DFT results

crystal & system & method & remark & C_Q(¹⁷O) [MHz] & EFG tensor asymmetry \\
\hline
InGaZnO4 in the amorphous state & O atom (bonded to 2 In and 1 Ga; 3.26 Å from the defect) at interstitial H (charge +1; as a hydroxyl; nearest metals In at 2.6 Å, In at 2.6 Å, In at 2.8 Å, Ga at 3.3 Å and In at 3.3 Å) & r2SCAN meta-GGA & such values missed their lab check; a learned potential made the glass & 3.35 & 0.69 \\